Calculations on orthorhombic barium cadmium gallium oxide BaCdGa<sub>4</sub>O<sub>8</sub> in Imm2 with HSE06 hybrid DFT yield a calculated least direct gap of 4.07 eV, a density of 5.65 g/cm³ and an energy above competing phases of 16 meV/atom.
With r2SCAN meta-GGA, we obtain for RhPd2Pt2Zn5 in R-3m (no spin) a shear modulus of 38 GPa and a Young's modulus of 106 GPa.
Calculations on hexagonal Tb-Pt-In compound TbPtIn in P-62m with GGA-PBE yield a density of 11.70 g/cm³, an energy above competing phases of -66 meV/atom and a states at Fermi level of 0.85 per eV per atom.
With r2SCAN meta-GGA, we obtain for tetragonal titanium tantalum nickel carbide TiTa<sub>2</sub>Ni<sub>2</sub>C<sub>3</sub> in I4/mmm a density of 10.62 g/cm³, a cohesive energy of 7.15 eV/atom and a states at Fermi level of 0.63 per eV per atom.
Calculations on LiCaAs in Pnma (no spin) with GGA-PBE yield a volume of 20.8 Å³/atom.
Calculations on orthorhombic CoB<sub>3</sub>P<sub>5</sub> in Pmma (spin polarization neglected) with GGA-PBE yield a volume of 12.4 Å³/atom.
With r2SCAN+U, we obtain for monoclinic Fe<sub>6</sub>O<sub>5</sub>Cl<sub>8</sub> in Cm a net moment of 0.00 μB/atom.
With r2SCAN meta-GGA, we obtain for monoclinic manganese sulfide Mn<sub>5</sub>S<sub>6</sub> in C2/m a density of 3.89 g/cm³, an energy above competing phases of 88 meV/atom, a cohesive energy of 4.02 eV/atom and a states at Fermi level of 0.22 per eV per atom.
With r2SCAN+U fit to orders, Monte Carlo, we obtain for monoclinic aluminum chromium oxide AlCr<sub>3</sub>O<sub>6</sub> in P2 (transition: Néel) a Néel temperature by the fit to orders of 144 K.
With r2SCAN+rVV10, we obtain for triclinic WOCl<sub>3</sub> in P-1 a shear modulus of 14 GPa and a Young's modulus of 33.9 GPa.
Calculations on tetragonal MnNbSbO<sub>6</sub> in P4<sub>2</sub>nm with r2SCAN+U yield a largest atomic moment of 4.20 μB, a magnetisation of 0.00 T and a lead of parallel spins over the best other order of -2.6 meV per magnetic atom.
Calculations on orthorhombic Tb-Cu-Al compound TbCuAl in Imma with r2SCAN meta-GGA yield a density of 7.55 g/cm³, an energy above competing phases of 68 meV/atom and a states at Fermi level of 0.53 per eV per atom.
Calculations on triclinic lead manganese niobium oxide Pb<sub>2</sub>MnNbO<sub>6</sub> in P1 with PBE+U yield a net moment of 0.00 μB/atom.
Calculations on beta-KBiP2Se6 with GGA-PBE yield a density of 4.44 g/cm³, an energy above competing phases of -22 meV/atom and a cohesive energy of 3.02 eV/atom.
With GGA-PBE, we obtain for tetragonal lanthanum cobalt germanide LaCo<sub>2</sub>Ge<sub>2</sub> in I4/mmm a largest atomic moment of 0.45 μB, a magnetisation of 0.00 T, a size of the spin polarisation at Fermi level of 0.0 % and a lead of parallel spins over the best other order of -1 meV per magnetic atom.
With r2SCAN+U, we obtain for monoclinic MnAs<sub>2</sub>O<sub>7</sub> in C2 a net moment of 0.00 μB/atom.
Calculations on orthorhombic Ba-Pd-Cd compound Ba<sub>5</sub>PdCd<sub>2</sub> in Fmmm with r2SCAN meta-GGA yield a net moment of 0.02 μB/atom.
With r2SCAN meta-GGA, we obtain for tetragonal Gd<sub>6</sub>N<sub>3</sub>Cl<sub>4</sub>F<sub>5</sub> in P-4m2 a volume of 16.6 Å³/atom.
With r2SCAN meta-GGA, we obtain for orthorhombic lithium magnesium aluminum oxide LiMg<sub>2</sub>AlO<sub>4</sub> in Fmmm a net moment of 0.00 μB/atom.
Calculations on tetragonal potassium thallium selenide KTlSe<sub>2</sub> in I4/mcm with HSE06 hybrid DFT yield a net moment of 0.00 μB/atom.
With r2SCAN meta-GGA, we obtain for cubic rubidium neptunium oxide RbNpO<sub>3</sub> in Pm-3m a volume of 16.0 Å³/atom.
With r2SCAN meta-GGA, we obtain for Li2ZnTiO4 in P4/nmm a density of 4.41 g/cm³, an energy above competing phases of 63 meV/atom and a cohesive energy of 5.08 eV/atom.
With HSE06 hybrid DFT, we obtain for monoclinic iron iridium technetium oxide Fe<sub>2</sub>IrTcO<sub>8</sub> in P2 a largest atomic moment of 3.91 μB, a magnetisation of 0.00 T and a lead of parallel spins over the best other order of -95 meV per magnetic atom.
With r2SCAN meta-GGA, we obtain for NaLa2BiO6 in P21/c a mass that the first step gives off as O2 of 1.3 %.